Computed values

| Compound | Symmetry | Theory | E$_f$ [eV/atom] |
|---|---|---|---|
| MgHg$_2$Zn$_2$S$_5$ | R3m, no. 160 | GGA-PBEsol | -0.67 |
| HfTe | P6$_3$mc, no. 186 | PET-OMat-S (machine-learned potential) | -0.15 |
| Al4NP2Sb | P-4m2 | LAK | -0.50 |
| TiRuIrPt | Pmmm, no. 47 | MACE-MPA-0 (machine-learned potential) | -0.64 |